First-principles data

## a-InGaZnO4 cooled at a rate of 270 × 10¹² K/s, In atom (with a share of the trapped electrons; neighbours O at 2.11, 2.15, 2.17 and 2.18 Å; nearest metal Ga at 3.03 Å; 1.98 Å from the defect) at an O vacancy (charge 0; the missing O was bonded to 2 In and 1 Ga; nearest metals Ga at 1.7 Å, In at 2.0 Å, In at 2.5 Å, Zn at 2.9 Å and In at 3.0 Å)
r2SCAN ΔSCF results
remark: not checked against measurements; a learned potential made the glass
In 3d BE shift vs. mean In BE of the defect-free film: -0.32 eV

## In3AlAs4 (space group P-43m), Ge on In's site, an ordered alloy
HSE06 + a hydrogenic model with r2SCAN's band mass results
remark: spin-orbit coupling matters here, and is left out; this method missed its lab check
ε(1+/0) − Ev: 1.04 eV
donor ionization energy (1+/0): 0.00 eV

## a-InGaZnO (In:Ga:Zn = 4:1:1), O atom (bonded to 3 In and 1 Ga; 3.94 Å from the defect) at interstitial H (charge -1; as a hydroxyl; nearest metals In at 2.3 Å, Zn at 2.4 Å, In at 2.5 Å, Zn at 2.5 Å and In at 2.7 Å)
r²SCAN results
remark: not checked against measurements; a learned potential made the glass; it may ionize in a larger cell; metals trap two of the electrons, and in HSE06 such forms are almost never as stable as charge +1; without the cell's charged background, about 0.2 eV higher per unit of positive charge; with the core hole its sign may differ
O 1s binding energy shift in the initial-state approximation, relative to the O mean in the pristine film: 0.59 eV
O 1s binding energy shift without final-state effects, relative to the same atom in the absence of the defect: 0.00 eV

## electron-impact fragmentation of NbCl5(AsH3) gas into the cation NbCl4(AsH3)⁺ and the atomic anion Cl⁻
B2GP-PLYP-D3(BJ)//ωB97X-D3(BJ) results
remark: not checked against measurements
thermochemical threshold at 0 K: 6.84 eV

## CH3C(O)NC* + O* → CH2C(O)NC* + OH* on Ru(10-15)
RPBE//rev-vdW-DF2 results
remark: not checked against measurements
ΔrE for separately adsorbed species: 0.25 eV

## layered hexagonal (held flat) GaN with Ca on 8.33% of the cation sites and Ti on 8.33% of the cation sites, stress-free, one quasi-random Ga40Ca4Ti4N48 cell
GGA-PBEsol results
remark: not checked against measurements
lattice parameter a: 3.386 Å
c-axis lattice parameter: 4.621 Å

## gaseous Mo(SiH3)Cl3
ωB97M-V//ωB97X-D3(BJ) results
ground-state spin multiplicity (2S+1): 3

## amorphous Al2O3 surface with an OH density of 7.2 nm⁻², reaction Mo(cht)(CO)3 → Mo(cht)(CO)2* + CO (Mo(cht)(CO)3 = tricarbonyl(cycloheptatriene)molybdenum), surface cell area 1.11 nm², p = 10 Pa
transition-state theory on ωB97M-V//r2SCAN+rVV10 results
remark: r2SCAN+rVV10 missed its lab check on sticking probabilities; one patch of a glass that a learned potential made; the slab has a lower form
log10 of net reaction events per site per second at 150 °C, disregarding competing reactions: -5.2
log10 of net reaction events per site per second at 250 °C, disregarding competing reactions: -4.6
log10 of net reaction events per site per second at 350 °C, disregarding competing reactions: -4.2
log10 of net reaction events per site per second at 450 °C, disregarding competing reactions: -3.9

## Ti monomer on monolayer MoS2, adsorbed without reacting with the surface
rev-vdW-DF2 results
remark: the same calculation in r2SCAN+rVV10 missed its lab check
energy gain on adsorption of an isolated atom, E(slab) + E(free atom) − E(adatom/slab): 2.72 eV

## baddeleyite-type HfO2, Fe_Hf center, defect charge -1, spin magnetic moment 5 μB
r²SCAN results
radial distance R of the 2 nearest O atoms from Fe: 1.96 Å
k_stretch(Fe–O) for the 2 nearest O atoms: 4.4 eV/Å²
Fe–O distance (3rd nearest O atom): 2.08 Å
Fe–O bond-stretching force constant k (3rd closest O atom): 1.6 eV/Å²
separation between iron and its 4th closest neighboring oxygen atom: 2.15 Å
Fe–O stretching force constant for the 4th nearest O atom: -0.5 eV/Å²

## amorphous SiO2 surface with an OH density of 4.1 nm⁻², reaction O-H* + O-SiH3* → (O)2SiH2* + H2 (later ligand exchange; following O-H* + SiH3(NiPr2) → O-SiH3* + HNiPr2; the grafted Si is bonded to one O of the surface), surface supercell of 1.45 nm²
transition-state theory on r2SCAN+rVV10 results
remark: this method missed its lab check on barriers; one patch of a glass that a learned potential made
log10 k (k in s⁻¹) at 100 °C: -2.5
log10 k (k in s⁻¹) at 200 °C: 0.3
log10 k (k in s⁻¹) at 300 °C: 2.1
log10 k (k in s⁻¹) at 400 °C: 3.4

## F/NH-terminated β-Si3N4(0001) (6.0 F/nm², 6.0 NH/nm²), etch step (*N)2(*NH)SiF + HF(g) → (*N)2SiF2···*NH2 (HF adding across the Si-N back bond (to *NH)), in-plane cell area of 1.50 nm²
r2SCAN+rVV10 results
remark: this method missed its lab check on barriers
barrier height ΔE‡ above the adsorbed pre-reaction complex: 1.10 eV
transition-state energy minus the sum of the isolated reactant energies: 0.85 eV
energy barrier for the reverse reaction: 0.72 eV